Ca<sub>2</sub>O<sub>6</sub>SbSc (space group P2<sub>1</sub>/c)
functional: r2SCAN meta-GGA
bulk modulus B<sub>0</sub>: 163 GPa

CoCr<sub>3</sub>Mg<sub>2</sub>S<sub>8</sub> (space group R-3m)
functional: HSE06 hybrid DFT
theoretical band gap E<sub>g</sub>: 1.98 eV